crystal, system, method, remark, initial-state O 1s binding-energy shift (relative to its element's mean in the defect-free film) [eV], initial-state O 1s binding-energy shift (relative to the same atom without the defect) [eV]
a-InGaZnO₄ at a low density of 5.24 g/cm³, "O atom (bonded to 1 In, 1 Ga and 1 Zn; 4.00 Å from the defect) at interstitial H (charge -1; as a hydroxyl; nearest metals Zn at 2.4 Å, Zn at 2.4 Å, Ga at 2.7 Å, In at 3.0 Å and Zn at 3.4 Å)", r²SCAN, "not checked against measurements; a learned potential made the glass; metals trap two of the electrons, and in HSE06 such forms are almost never as stable as charge +1; includes a lasting rearrangement of the glass; without the cell's charged background, about 0.2 eV higher per unit of positive charge; with the core hole its sign may differ", 0.25, 0.02